The point defect Er$_\text{Si}$ in silicon carbodiimide nitride [Aea2] was studied in r2SCAN, where its QTAIM charge of the Er atom with the defect in the +3 charge state equals 2.13 e and its QTAIM charge of the Er atom with the defect in the -1 charge state equals 2.06 e.